When Cs4Cu3Ag (space group Pmm2, No. 25) (under biaxial strain of +2% in the (001) plane) is calculated with PET-OMat-S (machine-learned potential), the strain energy E_s is 1.580 meV atom⁻¹ and the mean in-plane stress (negative in compression) is 0.299 GPa.
We ran r2SCAN on Al2BAs3 (space group P3m1) (+2% biaxial strain in the (0001) plane) and found that its strain energy E_s is 8.571 meV atom⁻¹ and its mean in-plane stress (negative in compression) is 3.351 GPa.
When rock-salt CaO (space group Fm-3m) (+1.6% biaxial strain in the (111) plane) is calculated with N12, the strain energy E_s is 4.673 meV atom⁻¹ and the mean in-plane stress (negative in compression) is 3.776 GPa.
We ran MACE-MPA-0 (machine-learned potential) on Cu3Au-type ZrPt3 (under biaxial strain of +1.5% in the (001) plane) and found that its strain energy E_s is 7.245 meV atom⁻¹ and its mean in-plane stress (negative in compression) is 4.507 GPa.